formula, symmetry, case, theory, result
trigonal LaAlGe2, "P-3m1, trigonal", -, GGA-PBEsol, logarithmically averaged phonon energy ħω_log 11.3 meV; clean-limit London penetration depth 72 nm; intrinsic coherence length ξ_0 140 nm; superconducting gap anisotropy on the Fermi surface 70 %; electron–phonon coupling constant times mean square phonon energy 191 meV²
orthorhombic Ba3Sn5, "Cmcm, orthorhombic", -, GGA-PBEsol, logarithmically averaged phonon energy ħω_log 9.0 meV; clean-limit London penetration depth 109 nm; intrinsic coherence length ξ_0 635 nm; electron–phonon coupling constant times mean square phonon energy 51 meV²
B1 tantalum(IV) carbide, -, -, GGA-PBEsol, logarithmically averaged phonon energy ħω_log 22.9 meV; clean-limit London penetration depth 31 nm; intrinsic coherence length ξ_0 100 nm; superconducting gap anisotropy on the Fermi surface 26 %; electron–phonon coupling constant times mean square phonon energy 1182 meV²
hexagonal Sc3GaN2, "P63/mmc, hexagonal", -, GGA-PBEsol, logarithmically averaged phonon energy ħω_log 10.5 meV; clean-limit London penetration depth 63 nm; intrinsic coherence length ξ_0 173 nm; superconducting gap anisotropy on the Fermi surface 252 %; electron–phonon coupling constant times mean square phonon energy 345 meV²
TcSi, P213, -, GGA-PBEsol, logarithmically averaged phonon energy ħω_log 22.3 meV; clean-limit London penetration depth 76 nm; intrinsic coherence length ξ_0 182 nm; superconducting gap anisotropy on the Fermi surface 31 %; electron–phonon coupling constant times mean square phonon energy 330 meV²
Zr2TaC2, P-3m1, -, GGA-PBEsol, logarithmically averaged phonon energy ħω_log 20.9 meV; clean-limit London penetration depth 57 nm; intrinsic coherence length ξ_0 2309 nm; electron–phonon coupling constant times mean square phonon energy 452 meV²
NaCl-type lanthanum monoxide, -, -, GGA-PBEsol, logarithmically averaged phonon energy ħω_log 20.6 meV; clean-limit London penetration depth 37 nm; intrinsic coherence length ξ_0 244 nm; superconducting gap anisotropy on the Fermi surface 21 %; electron–phonon coupling constant times mean square phonon energy 360 meV²
rhombohedral Y4ZnS3, "R-3m, rhombohedral", spin-orbit: if heavy, r²SCAN, "logarithmically averaged phonon energy ħω_log 15.7 meV; clean-limit λ_L (r2SCAN, SOC-corrected where applicable) 71 nm; coherence length ξ of the defect-free superconductor from r2SCAN, with any correction for spin-orbit interaction 221 nm; relative spread of the superconducting gap over the Fermi surface (r2SCAN, with any SOC correction) 41 %; λ × mean-squared phonon energy from r2SCAN (SOC correction included, if any) 205 meV²"
orthorhombic Ca3Ag6In5, "Immm, orthorhombic", -, GGA-PBEsol, logarithmically averaged phonon energy ħω_log 6.6 meV; clean-limit London penetration depth 56 nm; intrinsic coherence length ξ_0 1043 nm; electron–phonon coupling constant times mean square phonon energy 53 meV²
orthorhombic Sr2Ag5Al5, "Pmmm, orthorhombic", -, GGA-PBEsol, logarithmically averaged phonon energy ħω_log 15.7 meV; clean-limit London penetration depth 48 nm; intrinsic coherence length ξ_0 2402 nm; electron–phonon coupling constant times mean square phonon energy 149 meV²
orthorhombic Li3La2Ni2, "Cmmm, orthorhombic", -, GGA-PBEsol, logarithmically averaged phonon energy ħω_log 9.3 meV; clean-limit London penetration depth 86 nm; intrinsic coherence length ξ_0 181 nm; superconducting gap anisotropy on the Fermi surface 102 %; electron–phonon coupling constant times mean square phonon energy 105 meV²
As3Se2, R-3m, -, GGA-PBEsol, logarithmically averaged phonon energy ħω_log 9.4 meV; clean-limit London penetration depth 46 nm; intrinsic coherence length ξ_0 403 nm; superconducting gap anisotropy on the Fermi surface 48 %; electron–phonon coupling constant times mean square phonon energy 114 meV²
hexagonal Sc2MgO, "P63/mmc, hexagonal", spin-orbit: if heavy, r²SCAN, "logarithmically averaged phonon energy ħω_log 25.7 meV; λ × mean-squared phonon energy from r2SCAN (SOC correction included, if any) 274 meV²"
CuS2, Pa-3, -, GGA-PBEsol, logarithmically averaged phonon energy ħω_log 19.2 meV; clean-limit London penetration depth 55 nm; intrinsic coherence length ξ_0 358 nm; superconducting gap anisotropy on the Fermi surface 29 %; electron–phonon coupling constant times mean square phonon energy 287 meV²
Ti6O, P-31c, -, GGA-PBEsol, logarithmically averaged phonon energy ħω_log 16.9 meV; clean-limit London penetration depth 115 nm; intrinsic coherence length ξ_0 339 nm; superconducting gap anisotropy on the Fermi surface 135 %; electron–phonon coupling constant times mean square phonon energy 218 meV²
rhombohedral SnAsTe3, "R3m, rhombohedral", -, GGA-PBEsol, logarithmically averaged phonon energy ħω_log 8.3 meV; clean-limit London penetration depth 55 nm; intrinsic coherence length ξ_0 231 nm; superconducting gap anisotropy on the Fermi surface 38 %; electron–phonon coupling constant times mean square phonon energy 73 meV²